{"compound": "monoclinic LaMg₃Zn₂", "space_group": "C2/m, No. 12", "method": "r2SCAN", "ħω_p (intraband, unscreened) [eV]": 4.04, "minimum unscreened ħω_p over polarizations [eV]": 3.30, "position of the lowest plasmon resonance [eV]": 11.57, "quasi-static Q_LSPR (−ε_1/ε_2) at 633 nm": 0.38, "solar absorptance at zero transmittance [%]": 33, "luminous transmittance of a 10 nm thick film [%]": 24}
{"compound": "cubic ScRhPdSn", "space_group": "F4̄3m, No. 216", "method": "r2SCAN", "ħω_p (intraband, unscreened) [eV]": 5.16, "position of the lowest plasmon resonance [eV]": 13.45, "solar absorptance at zero transmittance [%]": 48, "luminous transmittance of a 10 nm thick film [%]": 38, "mean imaginary part of the interband dielectric function from 800 to 2500 nm": 15}
{"compound": "cubic YHfCo₄", "space_group": "F4̄3m, No. 216", "method": "r2SCAN", "ħω_p (intraband, unscreened) [eV]": 3.45, "position of the lowest plasmon resonance [eV]": 15.32, "solar absorptance at zero transmittance [%]": 39, "luminous transmittance of a 10 nm thick film [%]": 15, "mean imaginary part of the interband dielectric function from 800 to 2500 nm": 42}
{"compound": "tetragonal TaVRhIr", "space_group": "I4̄m2, No. 119", "method": "r2SCAN", "ħω_p (intraband, unscreened) [eV]": 4.42, "position of the lowest plasmon resonance [eV]": 9.69, "solar absorptance at zero transmittance [%]": 40, "luminous transmittance of a 10 nm thick film [%]": 15, "mean imaginary part of the interband dielectric function from 800 to 2500 nm": 37}
{"compound": "hexagonal BaSi₂", "space_group": "P6/mmm, No. 191", "method": "r2SCAN", "ħω_p (intraband, unscreened) [eV]": 5.27, "minimum unscreened ħω_p over polarizations [eV]": 2.93, "position of the lowest plasmon resonance [eV]": 2.32, "width of the transparency window above the plasmon [eV]": 0.00, "quasi-static Q_LSPR (−ε_1/ε_2) at 633 nm": 0.83, "solar absorptance at zero transmittance [%]": 43}
{"compound": "RuCuAl2", "space_group": "P4/mmm", "method": "r2SCAN", "ħω_p (intraband, unscreened) [eV]": 5.99, "minimum unscreened ħω_p over polarizations [eV]": 5.32, "position of the lowest plasmon resonance [eV]": 19.38, "quasi-static Q_LSPR (−ε_1/ε_2) at 633 nm": 0.45, "solar absorptance at zero transmittance [%]": 40, "luminous transmittance of a 10 nm thick film [%]": 45}
{"compound": "tetragonal ScIr₄Ge₂", "space_group": "P4₂/mnm, No. 136", "method": "r2SCAN", "ħω_p (intraband, unscreened) [eV]": 3.44, "minimum unscreened ħω_p over polarizations [eV]": 3.01, "position of the lowest plasmon resonance [eV]": 16.52, "solar absorptance at zero transmittance [%]": 44, "luminous transmittance of a 10 nm thick film [%]": 17, "width of the energy range where the principal components of Re ε differ in sign [eV]": 0.00}
{"compound": "orthorhombic Ru₃Ir₅", "space_group": "Pmm2, No. 25", "method": "r2SCAN", "ħω_p (intraband, unscreened) [eV]": 6.96, "minimum unscreened ħω_p over polarizations [eV]": 5.92, "quasi-static Q_LSPR (−ε_1/ε_2) at 633 nm": 0.07, "solar absorptance at zero transmittance [%]": 27, "luminous transmittance of a 10 nm thick film [%]": 9, "width of the energy range where the principal components of Re ε differ in sign [eV]": 0.00}
{"compound": "GdSi2", "space_group": "P6/mmm", "method": "r2SCAN", "ħω_p (intraband, unscreened) [eV]": 4.84, "minimum unscreened ħω_p over polarizations [eV]": 3.46, "position of the lowest plasmon resonance [eV]": 15.66, "quasi-static Q_LSPR (−ε_1/ε_2) at 633 nm": 0.43, "solar absorptance at zero transmittance [%]": 33, "luminous transmittance of a 10 nm thick film [%]": 22}
{"compound": "hexagonal BaCu₂Ga₃", "space_group": "P6/mmm, No. 191", "method": "r2SCAN", "ħω_p (intraband, unscreened) [eV]": 5.69, "minimum unscreened ħω_p over polarizations [eV]": 5.58, "position of the lowest plasmon resonance [eV]": 12.33, "quasi-static Q_LSPR (−ε_1/ε_2) at 633 nm": 0.72, "solar absorptance at zero transmittance [%]": 33, "luminous transmittance of a 10 nm thick film [%]": 26}
{"compound": "monoclinic La₂ScZrSb₄", "space_group": "P2/m, No. 10", "method": "r2SCAN+rVV10", "ħω_p (intraband, unscreened) [eV]": 3.23, "minimum unscreened ħω_p over polarizations [eV]": 3.12, "position of the lowest plasmon resonance [eV]": 14.64, "solar absorptance at zero transmittance [%]": 58, "luminous transmittance of a 10 nm thick film [%]": 32, "width of the energy range where the principal components of Re ε differ in sign [eV]": 0.00}
{"compound": "tetragonal Ti₂TaZn", "space_group": "P4/mmm, No. 123", "method": "r2SCAN", "ħω_p (intraband, unscreened) [eV]": 3.07, "minimum unscreened ħω_p over polarizations [eV]": 1.64, "position of the lowest plasmon resonance [eV]": 14.64, "solar absorptance at zero transmittance [%]": 45, "luminous transmittance of a 10 nm thick film [%]": 20, "width of the energy range where the principal components of Re ε differ in sign [eV]": 0.00}
{"compound": "tetragonal La₂Pd₃ZnSb₄", "space_group": "P4̄m2, No. 115", "method": "r2SCAN", "ħω_p (intraband, unscreened) [eV]": 3.08, "minimum unscreened ħω_p over polarizations [eV]": 1.48, "position of the lowest plasmon resonance [eV]": 13.42, "solar absorptance at zero transmittance [%]": 47, "luminous transmittance of a 10 nm thick film [%]": 24, "width of the energy range where the principal components of Re ε differ in sign [eV]": 0.00}
{"compound": "cubic NaGdRhH₆", "space_group": "F4̄3m, No. 216", "method": "r2SCAN", "ħω_p (intraband, unscreened) [eV]": 2.79, "position of the lowest plasmon resonance [eV]": 13.15, "solar absorptance at zero transmittance [%]": 69, "luminous transmittance of a 10 nm thick film [%]": 83, "mean imaginary part of the interband dielectric function from 800 to 2500 nm": 9.0}
{"compound": "orthorhombic CaYAl₆", "space_group": "Pmm2, No. 25", "method": "r2SCAN", "ħω_p (intraband, unscreened) [eV]": 4.31, "minimum unscreened ħω_p over polarizations [eV]": 3.66, "position of the lowest plasmon resonance [eV]": 13.94, "quasi-static Q_LSPR (−ε_1/ε_2) at 633 nm": 0.24, "solar absorptance at zero transmittance [%]": 34, "luminous transmittance of a 10 nm thick film [%]": 15}
{"compound": "trigonal CaLaNi₂P₂", "space_group": "P3̄m1, No. 164", "method": "r2SCAN", "ħω_p (intraband, unscreened) [eV]": 3.61, "minimum unscreened ħω_p over polarizations [eV]": 0.73, "position of the lowest plasmon resonance [eV]": 14.85, "solar absorptance at zero transmittance [%]": 52, "luminous transmittance of a 10 nm thick film [%]": 37, "width of the energy range where the principal components of Re ε differ in sign [eV]": 0.13}